DFT results

compound; symmetry; functional; elastic constant C33 [GPa]; elastic constant C44 [GPa]; isotropic Poisson ratio (VRH); longitudinal wave velocity of the polycrystalline aggregate [km/s]; transverse wave speed cT in a polycrystalline solid [km/s]; elastic-constant Debye temperature TD [K]
Hf3Fe4Al; No. 166; GGA-PBEsol; 299.9; 107.0; 0.281; 5.218; 2.881; 396.6